Computed values

PBE+D3(BJ) predicts that HfSSe (space group P3m1) (+3% shear strain between [0001] and [1-100]) has a lowest optical phonon at the zone centre (negative if imaginary) of 107.2 cm⁻¹. GGA-PBEsol gives ErHf$_{2}$Zr (space group No. 25) a density of 11.08 g/cm³, a mean distance to the nearest neighbour of 3.135 Å, a lattice constant a of 3.212 Å, a lattice constant b of 5.114 Å, a lattice constant c of 5.615 Å and a mean distance from the Er site to its 12 nearest neighbours of 3.208 Å. SevenNet-0 (machine-learned potential) predicts that TiSi$_{3}$O$_{8}$ (space group No. 5) has a volume of 18.1 Å³ per atom. GFN1-xTB (tight binding) gives GeSi$_{7}$ (space group No. 160) (-0.75% (0001) biaxial strain) a volume of 22.0 Å³ per atom. GGA-PBE predicts that ReMoO$_{6}$ (space group No. 11) has a density of 5.670 g/cm³, a mean distance to the nearest neighbour of 1.846 Å, a lattice constant a of 6.601 Å, a lattice constant b of 5.364 Å, a lattice constant c of 6.602 Å and a β of the conventional cell of 108.7 °. LDA gives BaZrGe$_{2}$ (space group No. 31) (under uniaxial strain of -1% in the [010] direction) a volume of 23.0 Å³ per atom. r2SCAN+D3(BJ)-ATM predicts that Ag3In4 (space group I4/mmm) has a formation energy of 0.01 eV per atom. bond-order (force field) predicts that Cd2SeTe (space group P3m1) has a lowest optical phonon at the zone centre (negative if imaginary) of 55.92 cm⁻¹.